Simulation summary

Formula	System	Method	Remark	Result
a-In-Ga-O (cation ratio In:Ga = 2:1)	Ga atom (bonded to 4 O; to 5 O without the defect; 3.99 Å from the defect) at an O vacancy holding one H (charge -1; as H on metal; the missing O was bonded to 1 In and 2 Ga; nearest metals Ga at 1.7 Å, Ga at 1.9 Å, In at 1.9 Å, In at 3.2 Å and In at 3.3 Å)	HSE06 on r2SCAN geometries	such values missed their lab check; a learned potential made the glass; it may ionize in a larger cell; metals trap two of the electrons, and in HSE06 such forms are almost never as stable as charge +1	quadrupole interaction constant C_Q of the ⁷¹Ga nucleus -15.9 MHz
amorphous multicomponent oxide with In, Ga and Zn cations in a mole ratio of 2:3:1	Ga atom (bonded to 4 O at 1.84 to 1.90 Å), defect-free, melt-quenched sample 4	r2SCAN with semicore states	such values missed their lab check; a learned potential made the glass	quadrupole interaction constant C_Q of the ⁷¹Ga nucleus 14.0 MHz
amorphous In-Ga oxide (In:Ga = 1:1)	Ga atom (bonded to 4 O; 3.63 Å from the defect) at an O vacancy holding one H (charge +1; as H on metal; the missing O was bonded to 3 In and 1 Ga; nearest metals Ga at 1.9 Å, In at 2.3 Å, In at 2.6 Å, In at 2.7 Å and Ga at 3.6 Å)	r2SCAN	such values missed their lab check; a learned potential made the glass	quadrupole interaction constant C_Q of the ⁷¹Ga nucleus 12.0 MHz; quadrupole asymmetry parameter η 0.78
amorphous multicomponent oxide with In, Ga and Zn cations in a mole ratio of 1:4:1	Ga atom (bonded to 4 O; to 5 O without the defect; 2.79 Å from the defect) at interstitial H (charge -1; as a hydroxyl; nearest metals Ga at 2.2 Å, Ga at 2.7 Å, Ga at 2.7 Å, Ga at 2.8 Å and In at 3.0 Å)	LAK on r2SCAN geometries	such values missed their lab check; a learned potential made the glass; metals trap two of the electrons, and in HSE06 such forms are almost never as stable as charge +1; includes a lasting rearrangement of the glass	quadrupole interaction constant C_Q of the ⁷¹Ga nucleus 28.4 MHz